DFT results

PBEsol+SOC predicts that CaEuPBr in P2/m has a largest atomic spin magnetic moment of 6.516 Bohr magnetons and a maximum magnitude of the site-projected orbital moment of 0.339 Bohr magnetons. r2SCAN+SOC predicts that an Y atom occupying a Sc lattice site (10-fold site) in Sc2RuZn4 in P4/nmm (1-in-8 replacement) has an electronic density of states near the Fermi level (within about 0.4 eV) of 0.264 states/eV per atom. HSE06 predicts that As substituting for Se (site 1 of 4) in Zn3SSe2 in Cm (1 in 12) has a substitution energy of 2.6 eV. PBEsol gives a neutral Y interstitial in LaYPS in R3m (52-atom cell, from the pure elements) an E_form of 4.5 eV. r2SCAN+D4 predicts that a neutral Te-site vacancy in ordered CdS0.625Se0.125Te0.25 in Pmm2 (vs. pure elements, 32 atoms/cell) (remark: doubtful: it includes the strain energy of another functional's geometry) has an E_form of 2.9 eV. PBEsol predicts that Pd4SiP in I41/amd (remark: without LO-TO splitting) has an ω_max(Γ) of 348 1/cm. HSE06 predicts that RhPt2Ga2 in P-3m1 has an electronic density of states near the Fermi level (within about 0.2 eV) of 0.162 states/eV per atom. PBEsol predicts that the (100) surface of Fr2Na3Br5 in C2/m (13.2 Å film) has a γ_surf of 0.2 J m-2.